Simulation summary

HfAu5 (space group Cmmm) by OFR2 → DOS within ~0.2 eV of E_F 0.439 states/eV per atom
ZrGa2Al (space group I-4m2), (1 0 0)-oriented surface, 3.9 Å film by DFT-PBEsol (remark: doubtful) → DOS within ~0.2 eV of E_F 0.499 states/eV per atom
Zr2TiN2 (space group C2/m), (0 1 0)-oriented surface, 6.9 Å film by DFT-PBEsol → DOS within ~0.2 eV of E_F 0.603 states/eV per atom
LaRhGe2 (space group Cmcm), (001) surface, 8.7 Å film by r2SCAN+D3(BJ)-ATM → DOS within ~0.2 eV of E_F 0.598 states/eV per atom